With GFN1-xTB (tight binding), we obtain for InGa5PAs5 [Cm] a B0 of 61 GPa. Calculations on Ba3In2As2P2 [No. 8] with SevenNet-0 (machine-learned potential) yield a B0 of 29 GPa. Calculations on SrCaZnP2 [No. 36] with GGA-PBEsol yield a B0 of 55 GPa. Calculations on SbAsN2O2 [No. 1] with GGA-PBEsol yield a B0 of 28 GPa. Calculations on Ta4W3 [No. 8] with GGA-PBEsol yield a B0 of 251 GPa. Calculations on CrIr4Ru [No. 38] with MACE-MPA-0 (machine-learned potential) yield a B0 of 359 GPa. With GGA-PBEsol, we obtain for W3MoC4 [No. 44] a B0 of 400 GPa. With GGA-PBEsol, we obtain for Mg3Zn3S4Se2 [No. 156] a B0 of 62 GPa. Calculations on Ca4GeS5 [I4] with PET-OMAD-S (machine-learned potential) yield a B0 of 57 GPa. With EAM (force field), we obtain for Ag3Al4 [R-3m] (remark: doubtful: it relaxed to a cell whose proportions differ from the given one's by over 8%) a B0 of 98 GPa. With PET-MAD-S 1.6 (machine-learned potential), we obtain for La3ScZn4 [No. 123] a B0 of 50 GPa. Calculations on Zr3CoNi2Al3 [No. 189] with GGA-PBEsol yield a B0 of 150 GPa. Calculations on BaGa4O7 [P63/m] with GGA-PBEsol yield a B0 of 142 GPa. With PET-OMat-S (machine-learned potential), we obtain for Sr4Ca2SnGeTe8 [No. 12] a B0 of 35 GPa. Calculations on CaLaCo4As4 [No. 123] with GGA-PBEsol yield a B0 of 106 GPa. With MEAM (force field), we obtain for CrMnNi4 [No. 38] a B0 of 178 GPa. Calculations on YLuHf4C3N3 [P2/m] with SevenNet-l3i5 (machine-learned potential) yield a B0 of 204 GPa. Calculations on AgCuSn [No. 139] with GGA-PBEsol yield a B0 of 90 GPa. With GGA-PBEsol, we obtain for HgAlGaTe2Se2 [P1] a B0 of 32 GPa. With MACE-MPA-0 (machine-learned potential), we obtain for Sc3Zn7Ga2 [C2/m] a B0 of 79 GPa. With GGA-PBEsol, we obtain for TaW5Mo [No. 42] a B0 of 300 GPa. Calculations on Ra2SH2 [No. 139] with GGA-PBEsol yield a B0 of 38 GPa. Calculations on Sr4SeTe3 [No. 65] with r²SCAN yield a B0 of 37 GPa. Calculations on ZrSnS4 [No. 74] with MACE-MPA-0 (machine-learned potential) yield a B0 of 40 GPa.